First-principles data

ScPtSn in No. 190 was studied in r2SCAN, for the best-conducting or the mean polarisation (remark: above a zero of ε1 at 0.73 eV that is too damped to count), where its energy of the first plasmon for the polarisation of highest conductivity or averaged over polarisations equals 11.59 eV. Within r2SCAN, for the best-conducting or the mean polarisation, Nb₂Se in No. 12 (remark: above a zero of ε1 at 0.88 eV that is too damped to count) is found to have an energy of the first plasmon for the polarisation of highest conductivity or averaged over polarisations of 21.31 eV.